At the PBEsol level, IrRh₂Fe₃Pt₂ (Fmmm) shows an E_f of -0.1 eV/atom.
At the HISS level, n-butane (C₄H₁₀) (external pressure of 4 GPa) (remark: doubtful) shows a hole effective mass (harmonic mean over directions) of 1.681 m₀.
At the PBEsol level, Ca4NiAu3 (Pmm2) shows a calculated VBM–CBM gap of 0.0 eV.
At the r²SCAN level, Mg₄ZnS₅ (R3m) (-0.75% axial strain in the [11-20] direction) shows a volume of 22 Å³/atom.